First-principles data

Compound	Case	Method	Remark	Relative energy (wurtzite phase = 0) [meV per formula unit]
rock salt GaN with Li on 8.33% of the cation sites and Hf on 16.7% of the cation sites	stress-free, one quasi-random Ga36Hf8Li4N48 cell	HSE06 on r²SCAN+rVV10 geometries	the same calculation in r2SCAN+rVV10 missed its lab check	515.8